DFT results

At the DFT-r2SCAN level, C_i in hexagonal YHf3N4 (P63/mmc, hexagonal) shows a difference in total cell magnetic moment (with minus without one interstitial C atom) of 0.00 Bohr magnetons.

At the DFT-r2SCAN level, C_i in monoclinic aluminium tantalate (C2/m, monoclinic) shows a difference in total cell magnetic moment (with minus without one interstitial C atom) of 0.00 Bohr magnetons.

According to r²SCAN+U, C_i in orthorhombic Ba2Fe6O11 (Pnnm, orthorhombic) has a difference in total cell magnetic moment (with minus without one interstitial C atom) of 0.00 Bohr magnetons.

According to DFT-r2SCAN, C_i in orthorhombic HfTaN2 (Pbcm, orthorhombic) has a difference in total cell magnetic moment (with minus without one interstitial C atom) of 0.00 Bohr magnetons.

At the DFT-r2SCAN level, C_i in orthorhombic lanthanum indate shows a difference in total cell magnetic moment (with minus without one interstitial C atom) of 2 Bohr magnetons.

According to revTPSS, C_i in trigonal Pt2Au (P-3m1, trigonal) has a difference in total cell magnetic moment (with minus without one interstitial C atom) of 0.00 Bohr magnetons.

According to DFT-r2SCAN, C_i in cubic ordered Hf0.25Ti0.75N (Pm-3m, cubic) has a difference in total cell magnetic moment (with minus without one interstitial C atom) of 0.00 Bohr magnetons.

At the DFT-r2SCAN level, interstitial C in Hf2ZrN2 (R-3m) shows a difference in total cell magnetic moment (with minus without one interstitial C atom) of 0.00 Bohr magnetons.